First-principles data

We ran ωB97M-V/SMD//B3LYP-D4 on neutral aqueous hydrolysis of Ti(OH)3–OTi(OH)3 (a cluster mimicking TiO2) at the Ti–O bond (hydrolytic cleavage in neat water with 3 additional explicit waters) (remark: this method missed its lab check; the metal has fewer neighbors than in many solids, so may react far more easily than its film; the metal may hold too few waters; ωB97M-V's barriers on metals are below measured ones; forms with a further bridge, which can be much lower, were left out) and found that its gas-phase electronic part of the Gibbs energy barrier at 25 °C is 59.9 kJ/mol, its continuum solvation part of the Gibbs energy barrier at 25 °C is -26.8 kJ/mol, its zero-point part of the Gibbs energy barrier at 25 °C is 5.3 kJ/mol and its entropic (-TΔS) part of the Gibbs energy barrier at 25 °C is 8.0 kJ/mol.
We ran ωB97M-V/SMD//B3LYP-D4 on hydrolytic Zr–N bond cleavage with H3O⁺ in acidic aqueous solution (oxidised zirconium nitride surface modelled as a ZrF3-NH2 cluster) (3 additional explicit water molecules, 1 M etchant, hydrolysis) (remark: this method missed its lab check; the metal has fewer neighbors than in many solids, so may react far more easily than its film; the metal may hold too few waters; ωB97M-V's barriers on metals are below measured ones) and found that its gas-phase electronic part of the Gibbs energy barrier at 25 °C is 41.7 kJ/mol, its continuum solvation part of the Gibbs energy barrier at 25 °C is 7.8 kJ/mol, its zero-point part of the Gibbs energy barrier at 25 °C is -5.4 kJ/mol, its thermal enthalpy part of the Gibbs energy barrier at 25 °C is 1.2 kJ/mol and its entropic (-TΔS) part of the Gibbs energy barrier at 25 °C is -2.9 kJ/mol.
We ran ωB97M-V/SMD//B3LYP-D4 on the SiH2(SiH3)-H cluster (silicon model) with its Si-H bond oxidized by H2O2 and HF in aqueous solution (stepwise oxidation mechanism, with 3 additional explicit waters, etchant as a preformed complex at 1 M) (remark: this method missed its lab check) and found that its gas-phase electronic part of the Gibbs energy barrier at 25 °C is 190.5 kJ/mol, its continuum solvation part of the Gibbs energy barrier at 25 °C is -83.6 kJ/mol, its zero-point part of the Gibbs energy barrier at 25 °C is -7.2 kJ/mol, its thermal enthalpy part of the Gibbs energy barrier at 25 °C is 4.2 kJ/mol and its entropic (-TΔS) part of the Gibbs energy barrier at 25 °C is 36.7 kJ/mol.
When the B(OH)2-OSi(OH)3 + H3O⁺ acid hydrolysis reaction in water (B-O cleavage, borosilicate glass cluster model) (2 additional explicit water molecules, 1 M etchant, associative mechanism) is calculated with ωB97M-V/SMD//B3LYP-D4 (remark: this method missed its lab check; probably too high, as the hydronium must stay beside the bond), the gas-phase electronic part of the Gibbs energy barrier at 25 °C is -34.3 kJ/mol, the continuum solvation part of the Gibbs energy barrier at 25 °C is 48.7 kJ/mol, the zero-point part of the Gibbs energy barrier at 25 °C is -1.0 kJ/mol, the thermal enthalpy part of the Gibbs energy barrier at 25 °C is -1.9 kJ/mol and the entropic (-TΔS) part of the Gibbs energy barrier at 25 °C is 54.1 kJ/mol.
We ran ωB97M-V/SMD//B3LYP-D4 on the H2O2-induced oxidation in water of the Ge–Si linkage in a GeHF2–SiH3 cluster representing SiGe (explicit solvation by 3 extra waters, 1 molar etchant, oxidation in more than one elementary step) (remark: this method missed its lab check; ωB97M-V's barriers for Ge and SiGe are far above those from measured etch rates) and found that its gas-phase electronic part of the Gibbs energy barrier at 25 °C is 11.7 kJ/mol, its continuum solvation part of the Gibbs energy barrier at 25 °C is 16.4 kJ/mol, its zero-point part of the Gibbs energy barrier at 25 °C is -1.3 kJ/mol, its thermal enthalpy part of the Gibbs energy barrier at 25 °C is -0.4 kJ/mol and its entropic (-TΔS) part of the Gibbs energy barrier at 25 °C is 50.5 kJ/mol.
When aqueous-phase Si–O bond scission by H3PO4 + H3O⁺ in the SiO2 model cluster Si(OH)2F-OSiH3 (with 3 extra water molecules treated explicitly, 1 mol L⁻¹ preassembled etchant, via an associative pathway) is calculated with ωB97M-V/SMD//B3LYP-D4 (remark: this method missed its lab check), the gas-phase electronic part of the Gibbs energy barrier at 25 °C is 12.2 kJ/mol, the continuum solvation part of the Gibbs energy barrier at 25 °C is -25.1 kJ/mol, the zero-point part of the Gibbs energy barrier at 25 °C is 21.4 kJ/mol and the thermal enthalpy part of the Gibbs energy barrier at 25 °C is -6.6 kJ/mol.
We ran ωB97M-V/SMD//B3LYP-D4 on Si-H bond oxidation by H2O2 in aqueous solution (Si cluster model SiH(SiH3)F-H) (explicit solvation by 3 extra waters, 1 molar etchant, oxidation in more than one elementary step) (remark: this method missed its lab check) and found that its gas-phase electronic part of the Gibbs energy barrier at 25 °C is 20.2 kJ/mol, its continuum solvation part of the Gibbs energy barrier at 25 °C is 37.5 kJ/mol, its zero-point part of the Gibbs energy barrier at 25 °C is 0.2 kJ/mol, its thermal enthalpy part of the Gibbs energy barrier at 25 °C is -3.7 kJ/mol and its entropic (-TΔS) part of the Gibbs energy barrier at 25 °C is 57.9 kJ/mol.
When water-induced Si–O bond rupture facilitated by aqueous NH3 in the organosilicate low-k model compound Si(CH3)(OH)2-OSi(OH)3 (3 additional explicit water molecules, 1 M etchant, associative mechanism) is calculated with ωB97M-V/SMD//B3LYP-D4 (remark: this method missed its lab check), the gas-phase electronic part of the Gibbs energy barrier at 25 °C is 31.6 kJ/mol, the continuum solvation part of the Gibbs energy barrier at 25 °C is -44.0 kJ/mol, the zero-point part of the Gibbs energy barrier at 25 °C is 19.8 kJ/mol, the thermal enthalpy part of the Gibbs energy barrier at 25 °C is -6.5 kJ/mol and the entropic (-TΔS) part of the Gibbs energy barrier at 25 °C is 70.9 kJ/mol.
We ran ωB97M-V/SMD//B3LYP-D4 on Ti–O bond cleavage in Ti(OH)F2-OTi(OH)3 (a cluster model of TiO2) by H2O2 in aqueous solution with the reagent's O–O bond left intact (with 3 extra explicit water molecules and 1 M etchant, route where the new group first attaches to the metal) (remark: this method missed its lab check; the metal has fewer neighbors than in many solids, so may react far more easily than its film; the metal may hold too few waters; ωB97M-V's barriers on metals are below measured ones; forms with a further bridge, which can be much lower, were left out) and found that its gas-phase electronic part of the Gibbs energy barrier at 25 °C is 53.8 kJ/mol, its continuum solvation part of the Gibbs energy barrier at 25 °C is -12.9 kJ/mol, its zero-point part of the Gibbs energy barrier at 25 °C is -1.6 kJ/mol, its thermal enthalpy part of the Gibbs energy barrier at 25 °C is -0.2 kJ/mol and its entropic (-TΔS) part of the Gibbs energy barrier at 25 °C is -0.8 kJ/mol.
When the aqueous cleavage of the Si-O bond of Si(OSiH3)3-OSiH3 (a cluster model of SiO2) by water (helped by NH3) (3 further explicit waters, etchant at 1 mol/L, associative path) is calculated with ωB97M-V/SMD//B3LYP-D4 (remark: this method missed its lab check), the gas-phase electronic part of the Gibbs energy barrier at 25 °C is -13.5 kJ/mol, the continuum solvation part of the Gibbs energy barrier at 25 °C is -3.3 kJ/mol, the zero-point part of the Gibbs energy barrier at 25 °C is 15.7 kJ/mol, the thermal enthalpy part of the Gibbs energy barrier at 25 °C is -6.8 kJ/mol and the entropic (-TΔS) part of the Gibbs energy barrier at 25 °C is 77.3 kJ/mol.
When the aqueous reaction of H3PO4 with TiF3-NHTi(OH)3 (a model cluster for the oxidised surface of titanium nitride) that breaks the Ti–N bond (with 3 extra explicit water molecules and 1 M etchant, route where the new group first attaches to the metal) is calculated with ωB97M-V/SMD//B3LYP-D4 (remark: this method missed its lab check; rough, as its top isn't a saddle; the metal has fewer neighbors than in many solids, so may react far more easily than its film; the metal may hold too few waters; ωB97M-V's barriers on metals are below measured ones; forms with a further bridge, which can be much lower, were left out), the gas-phase electronic part of the Gibbs energy barrier at 25 °C is 5.4 kJ/mol, the continuum solvation part of the Gibbs energy barrier at 25 °C is 48.4 kJ/mol, the zero-point part of the Gibbs energy barrier at 25 °C is -13.1 kJ/mol, the thermal enthalpy part of the Gibbs energy barrier at 25 °C is 4.2 kJ/mol and the entropic (-TΔS) part of the Gibbs energy barrier at 25 °C is -9.5 kJ/mol.
We ran ωB97M-V/SMD//B3LYP-D4 on the aqueous cleavage of the Si-O bond of Si(OSiH3)F2-OSiH3 (a cluster model of SiO2) by OH⁻ (2 further explicit waters, etchant at 1 mol/L, associative path) (remark: this method missed its lab check) and found that its gas-phase electronic part of the Gibbs energy barrier at 25 °C is 37.0 kJ/mol, its continuum solvation part of the Gibbs energy barrier at 25 °C is 28.6 kJ/mol, its zero-point part of the Gibbs energy barrier at 25 °C is -5.2 kJ/mol, its thermal enthalpy part of the Gibbs energy barrier at 25 °C is -1.1 kJ/mol and its entropic (-TΔS) part of the Gibbs energy barrier at 25 °C is 1.4 kJ/mol.